First-principles data

| Crystal | Symmetry | System | Theory | Remark | Result |
|---|---|---|---|---|---|
| copper nitride (Cu3N) | Pm-3m | Ti dopant on a Cu site (TiCu), substitution level 1/24 | LDA | doubtful | net magnetic moment of the simulation cell (spin only) 0.200 μ_B; maximum local spin moment 0.126 μ_B |
| Hg3I3P | Pm | Tl dopant on a Hg site (TlHg) (2-fold site), substitution level 1/12 | MGGAC | - | net magnetic moment of the simulation cell (spin only) 0.999 μ_B; maximum local spin moment 0.251 μ_B |
| Al4Ga4NP7 | P1 | Pb dopant on a Ga site (PbGa) (site 3 of 4), substitution level 1/8 | r2SCAN | doubtful: the moment doesn't fit the electron count, so bands are partly filled on this k-mesh | net magnetic moment of the simulation cell (spin only) 0.778 μ_B; maximum local spin moment 0.176 μ_B |
| As2Se3 | C2/m | Ti substituting for As (3-fold site), 1 in 12 | DD-RSH-CAM | - | net magnetic moment of the simulation cell (spin only) 1 μ_B; maximum local spin moment 0.886 μ_B |
| Sr2ZnWO6 | I4/m | K substituting for Sr, 1 in 6 | r2SCAN | doubtful | net magnetic moment of the simulation cell (spin only) 0.182 μ_B; maximum local spin moment 0.031 μ_B |
| N6Zn | C2 | Cl dopant on a Zn site (ClZn), 12.5% Cl-doped | PBEsol | - | net magnetic moment of the simulation cell (spin only) 1 μ_B; maximum local spin moment 0.109 μ_B |
| CaP2O4H4 | C2/c | neutral H vacancy (site 1 of 2), 66-atom cell | LDA | - | net magnetic moment of the simulation cell (spin only) 1 μ_B; maximum local spin moment 0.226 μ_B |
| C2N4SrZn | P21/m | neutral Zn vacancy (VZn), 32-atom supercell | LDA | doubtful: the moment doesn't fit the electron count, so bands are partly filled on this k-mesh | net magnetic moment of the simulation cell (spin only) 0.824 μ_B; maximum local spin moment 0.188 μ_B |
| YInO3 | P63cm | P substituting for O (site 3 of 4), 1 in 18 | LDA | - | net magnetic moment of the simulation cell (spin only) 1.001 μ_B; maximum local spin moment 0.298 μ_B |
| LiLa2FeO6 | R-3 | neutral La vacancy, 40-atom cell | r2SCAN+rVV10 | not the ground state | net magnetic moment of the simulation cell (spin only) 15 μ_B; maximum local spin moment 2.389 μ_B |
| tungsten trioxide (WO3) | P63/mcm | neutral W vacancy (VW), 24-atom supercell | mTASK | - | net magnetic moment of the simulation cell (spin only) 4 μ_B; maximum local spin moment 0.847 μ_B |
| chromium triiodide (CrI3) | P-31m | neutral I vacancy (VI), 24-atom supercell | rVV10 | - | net magnetic moment of the simulation cell (spin only) 19 μ_B; maximum local spin moment 3.343 μ_B |
| Sr2CuO2At | R-3m | Cd substituting for Cu, 1 in 4 | r2SCAN+rVV10 | - | net magnetic moment of the simulation cell (spin only) 1 μ_B; maximum local spin moment 0.176 μ_B |
| Na2O6TeTi | R-3 | neutral Ti-on-Te antisite (TiTe), 40-atom supercell | BEEF-vdW | doubtful: the moment doesn't fit the electron count, so bands are partly filled on this k-mesh | net magnetic moment of the simulation cell (spin only) 1.339 μ_B; maximum local spin moment 0.115 μ_B |
| Cl6In2RbY | R3 | neutral Cl vacancy (VCl) (site 2 of 2), 30-atom supercell | r2SCAN | - | net magnetic moment of the simulation cell (spin only) 1 μ_B; maximum local spin moment 0.212 μ_B |
| scheelite-type potassium perrhenate | - | neutral Re vacancy (VRe), 24-atom supercell | r2SCAN | - | net magnetic moment of the simulation cell (spin only) 3 μ_B; maximum local spin moment 0.562 μ_B |
| NiZn2O4 | Imma | Cd substituting for Zn (6-fold site), 1 in 8 | HSE06 | - | net magnetic moment of the simulation cell (spin only) 0.002 μ_B; maximum local spin moment 0.041 μ_B |
| Hg8STe7 | Fmm2 | V substituting for Hg (site 2 of 4), 1 in 16 | r2SCAN+rVV10 | doubtful: the moment doesn't fit the electron count, so bands are partly filled on this k-mesh | net magnetic moment of the simulation cell (spin only) 2.833 μ_B; maximum local spin moment 2.525 μ_B |
| Cd5S4Te2Zn | P3m1 | P dopant on a Te site (PTe) (site 2 of 2), substitution level 1/8 | r2SCAN | doubtful: the moment doesn't fit the electron count, so bands are partly filled on this k-mesh | net magnetic moment of the simulation cell (spin only) 0.556 μ_B; maximum local spin moment 0.120 μ_B |
| NaSnGaF6 | P312 | neutral F interstitial, 27-atom cell | r2SCAN | - | net magnetic moment of the simulation cell (spin only) 1 μ_B; maximum local spin moment 0.228 μ_B |
| FH2K3 | I4/mmm | O dopant on a F site (OF), substitution level 1/9 | r2SCAN | - | net magnetic moment of the simulation cell (spin only) 1 μ_B; maximum local spin moment 0.922 μ_B |
| N4Si2Sn | Cc | C dopant on a N site (CN) (site 2 of 4), substitution level 1/16 | TASK | - | net magnetic moment of the simulation cell (spin only) 1 μ_B; maximum local spin moment 0.432 μ_B |
| Ag2SbSnTe4 | P2/m | Mn dopant on a Sb site (MnSb), substitution level 1/4 | HSE03 | - | net magnetic moment of the simulation cell (spin only) 4.396 μ_B; maximum local spin moment 4.631 μ_B |
| AlGa6N7 | Cm | neutral N vacancy (VN) (site 3 of 7), 28-atom supercell | r2SCAN+D3(BJ) | doubtful | net magnetic moment of the simulation cell (spin only) 0.499 μ_B; maximum local spin moment 0.043 μ_B |
| HfS2Se2Sn | C2/m | P dopant on a S site (PS) (next to 3 Sn), substitution level 1/8 | r2SCAN+D3(BJ) | doubtful | net magnetic moment of the simulation cell (spin only) 1 μ_B; maximum local spin moment 0.317 μ_B |
| AlH6NaRb2 | Fm-3m | Ge dopant on an Al site (GeAl), substitution level 1/4 | TM | doubtful | net magnetic moment of the simulation cell (spin only) 0.481 μ_B; maximum local spin moment 0.086 μ_B |
| CuAl2O4 | I41/amd | Au substituting for Cu, 1 in 4 | HSE06 | - | net magnetic moment of the simulation cell (spin only) 4 μ_B; maximum local spin moment 0.836 μ_B |
| stannite copper zinc germanium sulfide | - | Si dopant on a Zn site (SiZn), substitution level 1/4 | LDA | doubtful | net magnetic moment of the simulation cell (spin only) 0.094 μ_B |
| ferroelectric KDP (potassium dihydrogen phosphate) | - | Ge dopant on a P site (GeP), substitution level 1/4 | r2SCAN | - | net magnetic moment of the simulation cell (spin only) 1 μ_B; maximum local spin moment 0.377 μ_B |
| CrZnSF5 | P1 | neutral O interstitial, 32-atom cell | r2SCAN+rVV10 | - | net magnetic moment of the simulation cell (spin only) 12 μ_B; maximum local spin moment 2.541 μ_B |
| I3Sc2 | C2/m | neutral Sc vacancy (VSc) (4-fold site), 30-atom supercell | r2SCAN+D3(BJ) | doubtful | net magnetic moment of the simulation cell (spin only) 3 μ_B |
| AuI4NaO12 | P1 | W dopant on an I site (WI) (site 2 of 4), substitution level 1/8 | optB86b-vdW | - | net magnetic moment of the simulation cell (spin only) 1 μ_B; maximum local spin moment 0.475 μ_B |